rock-salt HK / GGA-PBEsol / G_Hill 11.13 GPa / E_Hill 26.67 GPa / elastic tensor component C11 31.88 GPa / elastic tensor component C12 6.12 GPa / elastic tensor component C44 10.10 GPa
Ge₃Pd₄Si (I4mm), -0.8% uniaxial strain along [100] / WC / average DOS within approximately ±0.2 eV of the Fermi level 0.263 states/eV per atom / E_strained − E_unstrained 0.607 meV atom⁻¹ / axial stress under uniaxial loading (tensile positive) -1.624 GPa
CuNi (P6̄m2) / r²SCAN (remark: doubtful) / average DOS within approximately ±0.2 eV of the Fermi level 0.781 states/eV per atom
inverse spinel Mg2SnO4 (Imma), +1.5% shear strain between [010] and [001] / HSE06@PBE / calculated band gap Eg 4.2 eV
Hg₂O₄S (P2/c), -3% biaxial strain in the (001) plane, other dimensions held / PET-OMat-S+D3(BJ) (machine-learned potential) / E_strained − E_unstrained 10.42 meV atom⁻¹ / average of the two in-plane principal stresses (tension taken as positive) -3.329 GPa
SSe₃W₂, freestanding sheet / GFN1-xTB (tight binding) (remark: without LO-TO splitting) / highest Γ-point phonon frequency 403 cm^-1
In₂N₅Sc₂Y (R3m), +2.4% biaxial strain in the (0001) plane / LDA / electron effective mass 0.38 m₀
BaHf₂O₆Sr (I4̄2m), +1% biaxial strain in the (110) plane / GGA-PBE / lattice parameter along the a axis 5.883 Å / unit-cell edge length c 8.484 Å / density 7.669 g/cc / average nearest-neighbor distance ⟨dNN⟩ 2.234 Å / min. Hf–1NN distance 2.092 Å / maximum first-shell Hf–neighbour separation r_max 2.126 Å